First-principles data

CuScSe2 (Pnma, orthorhombic)
functional: r2SCAN+D3(BJ)-ATM
calculated energy gap: 1.1 eV

Zr3Te4 (R-3m)
functional: rVV10
B0: 40 GPa